Formula; Functional; Remark; Result
Ir(111) on HfO2(001) (tetragonal zirconia structure); r2SCAN+rVV10; this method failed a lab check: a work of adhesion's change between two substrates; "interfacial work of separation 1.29 J/m²; metal–substrate work of adhesion W_a (not exceeding 2σ_metal) 1.29 J/m²; θ_c 124 deg"
In(101) in contact with LiNbO3(11−20); r2SCAN+rVV10; this method failed a lab check: a work of adhesion's change between two substrates; "interfacial work of separation 0.48 J/m²; metal–substrate work of adhesion W_a (not exceeding 2σ_metal) 0.48 J/m²; θ_c 94 deg"
rhombohedral PtTe(0001)/orthorhombic FeSe2(010) interface; r2SCAN+rVV10; this method failed a lab check: work of separation; interfacial work of separation 0.56 J/m²
body-centered tetragonal Pa(110)/tetragonal ZnSiAs2(101) interface; r2SCAN+rVV10; this method failed a lab check: work of separation; interfacial work of separation 1.55 J/m²
cubic LiZn(111)/orthorhombic Sn2S3(001) interface; r2SCAN+rVV10; this method failed a lab check: work of separation; interfacial work of separation 1.01 J/m²
R-3m RbSmS2(10-14) on Pnma AlO2H(100); r2SCAN+rVV10; -; "interfacial work of separation 0.63 J/m²; shortest film–substrate distance 2.25 angstrom; dipole-induced potential shift at the interface -0.11 eV"
Al3Sc(111) on VSi-ended V3Si(001) (A15 structure); r2SCAN+rVV10; -; "interfacial work of separation 3.34 J/m²; metal–substrate work of adhesion W_a (not exceeding 2σ_metal) 3.00 J/m²; θ_c 0 deg; interfacial distance 2.14 angstrom"
tetragonal Ba2ZrO4(001)/orthorhombic Nd2S3(101) interface; r2SCAN+rVV10; -; "interfacial work of separation 0.89 J/m²; shortest film–substrate distance 2.19 angstrom; dipole-induced potential shift at the interface -1.57 eV"
Fm-3m Pt(110) on I-42d CuInS2(110); r2SCAN+rVV10; this method failed a lab check: work of separation; interfacial work of separation 2.35 J/m²
R-3m Sb2Te2Se(0001) on P63/mmc InSe(0001); r2SCAN+rVV10; -; "interfacial work of separation 0.29 J/m²; shortest film–substrate distance 3.95 angstrom; dipole-induced potential shift at the interface -0.13 eV"
Ni(111) in contact with BaO(001); r2SCAN+rVV10; this method failed a lab check: a work of adhesion's change between two substrates; "interfacial work of separation 1.02 J/m²; metal–substrate work of adhesion W_a (not exceeding 2σ_metal) 1.02 J/m²; θ_c 126 deg"
rhombohedral Bi(0001)/orthorhombic Ag2SO4(001) interface; r2SCAN+rVV10; this method failed a lab check: work of separation; interfacial work of separation 0.57 J/m²
tetragonal Cs2HgO2(110)/cubic GaAs(110) interface; r2SCAN+rVV10; -; "interfacial work of separation 0.52 J/m²; shortest film–substrate distance 1.85 angstrom; dipole-induced potential shift at the interface -1.88 eV"
chalcopyrite MgGeAs2(101)/rhombohedral MgPdF6(11-20) interface; r2SCAN+rVV10; -; "interfacial work of separation 2.94 J/m²; shortest film–substrate distance 1.89 angstrom; dipole-induced potential shift at the interface -3.32 eV"
F-43m GaN(110) on P-3m1 Mg3Sb2(10-11); r2SCAN+rVV10; -; "interfacial work of separation 1.33 J/m²; shortest film–substrate distance 2.04 angstrom; dipole-induced potential shift at the interface 0.72 eV"
face-centered cubic Pd(110)/tetragonal NbTe4(110) interface; r2SCAN+rVV10; -; "interfacial work of separation 2.50 J/m²; shortest film–substrate distance 2.51 angstrom; CPD 0.91 eV"